Calculated properties

compound	symmetry	method	shear modulus [GPa]	Young's modulus [GPa]
Ti$_{3}$Pt$_{7}$Au$_{4}$	#65	DFT (r2SCAN)	60	164
La$_{2}$MgNiO$_{6}$	#148	r²SCAN+U	76	199
Ba2AgSb	Fm-3m	r²SCAN+rVV10	20	49
Pd$_{2}$VO$_{6}$	#136	DFT (r2SCAN)	86	229